Simulation summary

- slab model of the antipolar orthorhombic Pbca Hf₀.₅Zr₀.₅O₂ (201) surface (free-standing, 5 cation layers), indexed on a 10.0 × 5.2 × 5.1 Å cell, Hf and Zr in alternate planes, bare: r2SCAN+rVV10 (remark: not checked against measurements; it may have no barrier to the lower form; only metastable) mean cation–O bond length for 2-coordinate O on the higher-vacuum-level side 2.00 angstrom, average Bader charge of O bonded to 2 cations at the surface with the higher vacuum level -1.26 e, mean cation–O bond length for 3-coordinate O on the higher-vacuum-level side 2.12 angstrom, average Bader charge of O bonded to 3 cations at the surface with the higher vacuum level -1.30 e
- slab model of the antipolar orthorhombic Pbca HfO₂ (211) surface (free-standing, 5 cation layers), indexed on a 10.0 × 5.2 × 5.0 Å cell, in-plane lattice relaxed, with areas as cut, bare: r2SCAN+rVV10 (remark: not checked against measurements) ⟨d_M–O⟩ for surface μ_2-O 1.98 angstrom, average Bader charge on surface O atoms bonded to 2 cations -1.25 e, ⟨d_M–O⟩ for surface μ_3-O 2.14 angstrom, average Bader charge on surface O atoms bonded to 3 cations -1.33 e, ⟨d_M–O⟩ for surface μ_4-O 2.16 angstrom, average Bader charge on surface O atoms bonded to 4 cations -1.34 e
- vacuum-separated ZrO₂ (111) slab containing 8 cation planes and constructed from the non-centrosymmetric orthorhombic structure (space group Pca2_1), polar axis c, in-plane lattice relaxed, with areas as cut, bare: r2SCAN+rVV10 (remark: not checked against measurements) ⟨M–O⟩ bond length of 2-coordinated O at the positive polar (P⁺) termination 2.01 angstrom, mean QTAIM charge of O with 2 nearest-neighbour cations at the polarisation's positive face -1.27 e, ⟨M–O⟩ bond length of 3-coordinated O at the positive polar (P⁺) termination 2.17 angstrom, mean QTAIM charge of O with 3 nearest-neighbour cations at the polarisation's positive face -1.34 e, ⟨M–O⟩ bond length of 4-coordinated O at the positive polar (P⁺) termination 2.22 angstrom, mean QTAIM charge of O with 4 nearest-neighbour cations at the polarisation's positive face -1.36 e